DFT results

[PET-OMat-S (machine-learned potential)] monoclinic SnGe2Si21 in Cm, No. 8: GH = 55.36 GPa, E_Hill = 134.6 GPa, highest phonon frequency at q = 0 for the cell used in the calculation = 487.7 1/cm, mixing enthalpy with respect to Cm SnSi7 and Cm GeSi7 = -1.973 meV atom⁻¹
[HSE06 hybrid DFT] ZnWO4, thin (001)-oriented layer, about 7 Å thick: electron affinity (EA) = 5.30 eV
[DFT (PBE)] rhombohedral ZnSiAsBi in R3m, No. 160: electronic DOS in a window of about ±0.4 eV centered on the Fermi energy = 0.072 states/eV per atom
[DFT (PBEsol)] TiPdSi2 in Pmc21 (remark: without LO-TO splitting): highest optical phonon frequency at Γ = 425 1/cm
[r2SCAN meta-GGA] monoclinic IrPd2NiGe2(010) surface in P21/m, No. 11, 5.7 Å film: electronic DOS in a window of about ±0.2 eV centered on the Fermi energy = 0.519 states/eV per atom
[DFT (PBE)] pyrite-type PtSb2: electronic DOS in a window of about ±0.4 eV centered on the Fermi energy = 0.203 states/eV per atom
[HSE06@PBE] rhombohedral Zn2SSe(11-20) surface in R3m, No. 160, 5.8 Å film: electron affinity (EA) = 3.40 eV
[HSE06@PBE] rhombohedral PbZnS2(11-20) surface in R3m, No. 160, 5.8 Å film: calculated direct gap Eg,dir = 2.780 eV